With MACE-MPA-0+D3(BJ) (machine-learned potential), we obtain for tetragonal Mg2CdZnO4 [I-42m, no. 121] a V/N of 12.9 Å^3/atom. With PET-OMat-S (machine-learned potential), we obtain for tetragonal CGe13 [I-4m2, no. 119] a V/N of 22.0 Å^3/atom.